DFT results

[LDA] Cd4S3O [Pm-3m] (remark: doubtful: it includes the strain energy of another functional's geometry): energy of mixing from CdO and CdS in the Fm-3m structure = 127.4 meV/atom